Q: What does DFT-LDA give for the In_Co defect in CsCl-type CoSi [Pm-3m] (12.5% In doping) (remark: doubtful)?
A: The net spin moment of the cell is 0.000 μB.

Q: What does r2SCAN meta-GGA give for the Te_As defect (next to 3 Al and 1 In) in In2Al2AsSb3 [Cm] (site fraction 1/6) (remark: doubtful)?
A: The net spin moment of the cell is 0.333 μB and the largest spin moment on one atom is 0.036 μB.